Simulation summary

Ru5Pt4 [I4/mmm] was studied in r2SCAN meta-GGA, where its heat of formation equals -0.02 eV atom⁻¹. Within r2SCAN meta-GGA, ScNiAl<sub>4</sub> [No. 11] is found to have a heat of formation of -0.54 eV atom⁻¹. Within r2SCAN meta-GGA, La<sub>3</sub>LuW<sub>6</sub>O<sub>24</sub> [No. 1] is found to have a heat of formation of -2.86 eV atom⁻¹. W<sub>3</sub>SiGe<sub>5</sub> [No. 5] was studied in DFT (PBEsol), where its heat of formation equals -0.01 eV atom⁻¹.